DFT results

the gas-phase dissociative electron attachment e⁻ + RuHCl2 → RuCl2 + H⁻ was studied in B2GP-PLYP-D3(BJ)//ωB97X-D3(BJ) (remark: not checked against measurements), where its thermochemical onset at 0 K equals 1.72 eV.
Within r²SCAN+rVV10, one iridium atom on an unsupported 1H-WS2 monolayer with a pair of sulfur vacancies stacked directly above one another in the two faces (at the energy maximum along the penetration reaction coordinate) is found to have a normal distance to the central plane of the 2D layer of 0.03 angstrom, a QTAIM charge of Ir of -0.83 e, a Hirshfeld atomic spin moment, Ir of 0.07 Bohr magnetons, a M_tot of 1 Bohr magnetons, a d_min(Ir–W) of 2.28 angstrom and a distortion energy of the sheet of 5.27 eV.
Within HSE06 on r²SCAN+rVV10 geometries, Sr-doped polar orthorhombic ZrO2 (Pca2₁) with Sr on 3.12% of cation sites and charge-compensating vacancies on 1.56% of O sites (film orientation (001), biaxial strain -2%, one Zr31SrO63 SQS, switching path: uniform, via Pbcm, oxygen through the cation planes) is found to have a theoretical E_gap (at the transition state) of 4.83 eV.
aqueous C5H9NO2 (singlet, protonated at amine N; ligand, in any protonation state: L-prolinate) was studied in ωB97M-V/SMD//B3LYP-D4 with no outer waters, where its intrinsic atomic orbital (IAO) charge of the most negative donor atom equals -0.75 e and its maximum hydrogen IAO charge equals 0.379 e.
Within ωB97M(2)//PBE0-D3(BJ), the gas-phase reaction HfCpH3 → HfCpH2 + H (remark: not checked against measurements) is found to have a BDE_298 of 332.4 kJ mol⁻¹.
Substitutional molybdenum on the magnesium site in rutile F2Mg [P42/mnm, tetragonal] was studied in HSE06, where its nearest-neighbour Mo–F distance, charge state +3 equals 1.83 angstrom, its off-center displacement of Mo (charge state +3) equals 0.00 angstrom, its nearest-neighbour Mo–F distance, charge state +2 equals 1.93 angstrom, its off-center displacement of Mo (charge state +2) equals 0.01 angstrom, its nearest-neighbour Mo–F distance, charge state +1 equals 2.03 angstrom and its off-center displacement of Mo (charge state +1) equals 0.01 angstrom.
an isolated system of one neutral nitrogen atom and one neutral rhodium atom (vs. E_cm, classical scattering on the repulsive part of V(r), lowest state found) was studied in scalar-relativistic CCSD(T) (remark: not checked against measurements), where its momentum transfer cross-section σ_mt at a collision energy of 100 eV equals 2.36 Å², its momentum transfer cross-section σ_mt at a collision energy of 300 eV equals 1.49 Å², its momentum transfer cross-section σ_mt at a collision energy of 1000 eV equals 0.762 Å² and its momentum transfer cross-section σ_mt at a collision energy of 3000 eV equals 0.341 Å².
Within a mean-field microkinetic model on optB88-vdW//rev-vdW-DF2 (worse than guessing on published processes), thermal atomic layer deposition of Mo on Mo(321) from Mo(CO)6 and NH3, with Mo(CO)6 dosed first (doses: 10 Pa for 2 s then 100 Pa for 10 s, with 5 s purges) (remark: this model missed its lab check; every site acts as a step edge in the model; the model has no sink for the precursor's carbon, so any that stays limits growth; saturation is unsure, as dense layers rebuild the surface; self-limited growth, with solid C favoured; the precursor alone deposits more if its residues can form a compound; may be a numerical spike; growth that counts as self-limited may still rise with the dose) is found to have a net growth per cycle (GPC) of Mo at 200 °C of 5.3 atoms/nm².
Within detailed balance with unit sticking on optB88-vdW//rev-vdW-DF2, CH3N(CH3)CH2CHCH2 adsorbed on the Ni/Si termination of NiSi(111) (remark: the same calculation in rev-vdW-DF2 missed its lab check on binding energies) is found to have a log10(k_d/s⁻¹) for desorption at 200 °C of -4.4, a log10(k_d/s⁻¹) for desorption at 300 °C of -0.1 and a log10(k_d/s⁻¹) for desorption at 400 °C of 2.9.
an MFM capacitor at V = 0 (film: Pca21 Hf0.5Zr0.5O2 (111), both electrodes: MoN (0001) with Mo termination) (6 cation layers, ordered cation arrangement, NiAs-type MoN pseudomorphic to the film, single ferroelectric domain, abrupt junctions, P relative to centrosymmetric cubic fluorite) was studied in RPBE on r²SCAN+rVV10 geometries (remark: the same calculation in HSE06 missed its lab check; the electrode is strained by up to 5.4%), where its n-type SBH (polarization away from the interface) equals 1.28 eV, its electron injection barrier at the electrode to which the polarization points equals 1.03 eV, its p-type SBH (polarization away from the interface) equals 2.85 eV and its p-type SBH (polarization into the interface) equals 3.10 eV.
Within scalar-relativistic ωB97M-V, an isolated system of one neutral neon atom and one neutral sodium atom (collision: head-on, energy: CM frame, electronic state: lowest found) (remark: not checked against measurements) is found to have an internuclear separation at closest approach for E = 1 eV of 1.768 angstrom, an internuclear separation at closest approach for E = 3 eV of 1.514 angstrom, an internuclear separation at closest approach for E = 10 eV of 1.258 angstrom, an internuclear separation at closest approach for E = 30 eV of 1.033 angstrom, an internuclear separation at closest approach for E = 100 eV of 0.744 angstrom and an internuclear separation at closest approach for E = 300 eV of 0.4976 angstrom.
One Ar atom in amorphous phase of AlN (bottleneck of one cell, ring = 5 Al + 5 N, d(bottleneck center–nearest atom) = 1.68 Å in the unperturbed host, guest–host d_min = 2.36 Å for Ar···N) was studied in rev-vdW-DF2 on r²SCAN+rVV10 geometries (remark: not checked against measurements; a learned potential made the glass; bonds of the glass change; a lower path may be missing), where its energy barrier for permeation from the gas phase to the highest saddle point on the most favourable path through the glass equals 7.36 eV and its overall diffusion barrier along the optimal minimum-energy path (MEP) through the glass, referenced to the lowest-energy site equals 4.03 eV.
The reaction B-O + NH3 → B-NH2 + H-O of one molecule with one B-O bond in borosilicate glass (Si30B8O72 model, Si:B = 15:4) (after reaction at one typical site with bond length 1.36 Å, attacked B bound to 3 O, leaving O bound to 1 B and 1 Si with a bond angle of 145°) was studied in r²SCAN+rVV10 (remark: the glass is a bond-switching model), where its net charge on the attacked B by Bader partitioning equals 2.37 e, its q_Bader(leaving O) equals -1.50 e, its atoms-in-molecules (AIM) net charge of the molecule's nitrogen equals -1.61 e and its QTAIM charge of the transferred H atom equals 0.66 e.
Within ωB97M-V/C-PCM//B3LYP-D4, F⁻-induced Ge-Ge bond breaking in Ge(GeH3)(OH)2-GeH3 (a germanium cluster model) in water (direct reaction in 1 M etchant without forming an adduct, 3 extra explicit solvent waters) (remark: this method missed its lab check) is found to have a ΔG(separated reactants → reactant complex) at 25 °C of 25.2 kJ mol⁻¹, a free energy of activation for step 1 (Ge-Ge bond rupture with Ge-F bond formation) relative to the separate reactants at 25 °C of 87.7 kJ mol⁻¹, an intermediate free energy referenced to the free reactants (bond broken, entering group bonded to the centre, 25 °C) of 84.1 kJ mol⁻¹, a Gibbs free energy of the second transition state (H transfer) relative to the separated reactants at 25 °C of 99.1 kJ mol⁻¹ and a ΔG(separated reactants → product complex) at 25 °C of 35.7 kJ mol⁻¹.
Within r2SCAN, O interstitial in an amorphous In-Zn mixed oxide (In:Zn = 2:1 by moles of metal) (at a site where it rests at charge 0 as a peroxide ion, with O bonded to In at 2.20 Å, In at 2.26 Å, and O bonded to In at 2.18 Å, In at 2.26 Å, In at 2.31 Å, Fermi level at the conduction band minimum, against ½O2) (remark: a learned potential made the glass; not checked against measurements, and a related check on crystals missed; one site in one model) is found to have a formation energy at charge 0 of 0.71 eV and a formation energy at charge -2 of 0.14 eV.
Within ωB97M-V//ωB97X-D3(BJ), the gas-phase dissociation ZnEt(SH) → Zn(SH) + C2H5 (remark: not checked against measurements) is found to have a BDE(0 K) of 2.88 eV.